| compound | symmetry | method | net spin moment [μB per atom] |
|---|---|---|---|
| Ca₆Au₂Pb | Immm, no. 71 | r2SCAN | 0.00 |